Task: estimate the RPBE on r²SCAN+rVV10 geometries result for a wurtzite-type Al0.67Sc0.33N(0001) capacitor with N-terminated VN(111) electrodes at zero bias (8 cation planes thick, ordered alloy with zigzag chains of the rarer cation, rock-salt VN strained to fit the film, abrupt single-domain model) (remark: not checked against measurements; an electrode reconstructed; sensitive to spin).
Answer: electric field across the film thickness (negative when opposing the polarisation) -0.3 MV/cm

Q: What does TASK on r²SCAN+rVV10 geometries give for a RhAl(001)/PbTiO3(001)/RhAl(001) capacitor (P4mm film, Rh-terminated electrodes) under short-circuit boundary conditions (17 cation planes thick, ending in PbO, CsCl-type RhAl strained to fit the film, abrupt single-domain model) (remark: not checked against measurements; the electrode is strained by up to 7.8%)?
A: The electric field across the film thickness (negative when opposing the polarisation) is -1.1 MV/cm.

Task: estimate the LDA on r²SCAN+rVV10 geometries result for ferroelectric t-PbTiO3(001) (P4mm) between (001)-oriented platinum plates with no voltage across them (17 cation planes thick, ending in PbO, fcc Pt strained to fit the film, abrupt single-domain model, with La in place of all the outermost cations at its top interface, polarized toward the top interface) (remark: not checked against measurements; carriers spilled into the film in r2SCAN+rVV10, so barriers and fields reflect a pinned band edge, not the interface).
Answer: electric field across the film thickness (negative when opposing the polarisation) -4.0 MV/cm

Task: estimate the LDA on r²SCAN+rVV10 geometries result for a shorted capacitor of tetragonal (P4mm) BaTiO3 (001) between Ir(001) electrodes (17 cation planes thick, ending in BaO, fcc Ir strained to fit the film, abrupt single-domain model) (remark: not checked against measurements; carriers spilled into the film in r2SCAN+rVV10, so barriers and fields reflect a pinned band edge, not the interface).
Answer: electric field across the film thickness (negative when opposing the polarisation) 2.4 MV/cm

Task: estimate the TASK on r²SCAN+rVV10 geometries result for a wurtzite-type AlN(0001) capacitor with O-terminated RuO2(101) electrodes at zero bias (8 cation planes thick, rutile RuO2 strained to fit the film, single domain) (remark: not checked against measurements; an electrode reconstructed; an interface reacted).
Answer: electric field across the film thickness (negative when opposing the polarisation) -8.5 MV/cm

Q: What does r²SCAN+rVV10 give for a ferroelectric Pca2_1 Hf0.5Zr0.5O2(001) film sandwiched between Ti-terminated TiN(111) electrodes under short-circuit conditions (8 cation planes thick, ordered alloy, rock-salt TiN strained to fit the film, abrupt single-domain model, polarization counted from cubic fluorite, with 1/6 O removed for each outermost cation at its top interface, polarized toward the top interface) (remark: not checked against measurements; a band edge is near the Fermi level in r2SCAN+rVV10, so carriers may spill into the film)?
A: The electric field across the film thickness (negative when opposing the polarisation) is -3.2 MV/cm.

Task: estimate the r²SCAN+rVV10 result for a shorted ferroelectric capacitor whose RuO2(110) electrodes meet the P4mm BaTiO3(001) film with their O planes (11 cation planes thick, ending in TiO2, rutile RuO2 strained to fit the film, abrupt single-domain model) (remark: not checked against measurements; sensitive to spin).
Answer: electric field across the film thickness (negative when opposing the polarisation) 0.0 MV/cm

Task: estimate the TASK on r²SCAN+rVV10 geometries result for a short-circuited Al(111)/wurtzite Al0.67Sc0.33N(0001)/Al(111) capacitor (8 cation planes thick, ordered alloy with zigzag chains of the rarer cation, fcc Al strained to fit the film, abrupt single-domain model, with 1/3 N removed and 1/3 O added for each outermost cation at its top interface, polarized toward the top interface) (remark: not checked against measurements; an electrode reconstructed).
Answer: electric field across the film thickness (negative when opposing the polarisation) -3.0 MV/cm

Task: estimate the TASK on r²SCAN+rVV10 geometries result for a short-circuited capacitor of tetragonal P4mm KNbO3(001) with TiC(001) electrodes (17 cation planes thick, ending in KO, rock-salt TiC strained to fit the film, abrupt single-domain model) (remark: not checked against measurements; the electrode is strained by up to 8.1%; sensitive to the k-mesh; carriers spilled into the film in r2SCAN+rVV10, so barriers and fields reflect a pinned band edge, not the interface).
Answer: electric field across the film thickness (negative when opposing the polarisation) -3.0 MV/cm

Q: What does PBEsol on r²SCAN+rVV10 geometries give for a short-circuited Rh(110)/wurtzite AlN(0001)/Rh(110) capacitor (8 cation planes thick, fcc Rh strained to fit the film, abrupt single-domain model) (remark: not checked against measurements)?
A: The electric field across the film thickness (negative when opposing the polarisation) is -5.4 MV/cm.

Task: estimate the PBEsol on r²SCAN+rVV10 geometries result for a polar Pca2_1 Hf0.5Zr0.5O2(001) slab between the (110) faces of two molybdenum electrodes shorted together (8 cation planes thick, ordered alloy, bcc Mo strained to fit the film, abrupt single-domain model, polarization counted from cubic fluorite, with 1/6 O added for each outermost cation at its top interface, polarized away from the top interface) (remark: not checked against measurements).
Answer: electric field across the film thickness (negative when opposing the polarisation) 0.4 MV/cm

Task: estimate the r²SCAN+rVV10 result for a ferroelectric Pca2_1 ZrO2(001) film sandwiched between Hf-terminated HfN(111) electrodes under short-circuit conditions (8 cation planes thick, rock-salt HfN strained to fit the film, abrupt single-domain model, polarization counted from cubic fluorite) (remark: not checked against measurements; a band edge is near the Fermi level in r2SCAN+rVV10, so carriers may spill into the film).
Answer: electric field across the film thickness (negative when opposing the polarisation) -4.2 MV/cm

Q: What does LDA on r²SCAN+rVV10 geometries give for a polar Pca2_1 ZrO2(001) slab between the (110) faces of two molybdenum electrodes shorted together (6 cation planes thick, bcc Mo strained to fit the film, abrupt single-domain model, polarization counted from cubic fluorite) (remark: not checked against measurements; the film is so thin that its interfaces distort its middle)?
A: The electric field across the film thickness (negative when opposing the polarisation) is -0.8 MV/cm.

Q: What does LDA on r²SCAN+rVV10 geometries give for a wurtzite-type AlN(0001) capacitor with Nb-terminated NbN(111) electrodes at zero bias (8 cation planes thick, rock-salt NbN strained to fit the film, abrupt single-domain model) (remark: not checked against measurements; an electrode reconstructed)?
A: The electric field across the film thickness (negative when opposing the polarisation) is -2.8 MV/cm.

Q: What does PBEsol on r²SCAN+rVV10 geometries give for a short-circuited WSi2(001)/HfO2(001)/WSi2(001) capacitor with a ferroelectric Pca2_1 film and Si-terminated electrodes (8 cation planes thick, tetragonal WSi2 strained to fit the film, abrupt single-domain model, polarization counted from cubic fluorite) (remark: not checked against measurements)?
A: The electric field across the film thickness (negative when opposing the polarisation) is 3.5 MV/cm.

Task: estimate the PBEsol on r²SCAN+rVV10 geometries result for ferroelectric t-PbTiO3(001) (P4mm) between (001)-oriented palladium plates with no voltage across them (17 cation planes thick, ending in PbO, fcc Pd strained to fit the film, abrupt single-domain model) (remark: not checked against measurements).
Answer: electric field across the film thickness (negative when opposing the polarisation) -2.1 MV/cm